At the HSE06 level, O_i near the SiO₂/4H-SiC interface on the polar c-plane faces (2.2 Å into the 4H-SiC from interface 2, the C face, (000-1), of 4H-SiC against SiO2, bonded to 3 Si at charge +2, bonded to 1 C + 2 Si at charge -2) (remark: one site in one model; includes a wider rearrangement of the stack; involves a charge that breaks a bond of the interface's own; the defect moves or rebonds away from this site; its depth differs with its charge; this method missed its lab check; includes rebonding) shows a vertical level above valence band of 4H-SiC (charge +2 to +1) of 1.99 eV, a relaxation energy after the vertical transition (charge +2 to +1) of 1.09 eV, a vertical level above valence band of 4H-SiC (charge +1 to +2) of 0.16 eV, a relaxation energy after the vertical transition (charge +1 to +2) of 0.74 eV and a mass-weighted displacement ΔQ between the charge states (+2/+1) of 10.7 amu^½ Å.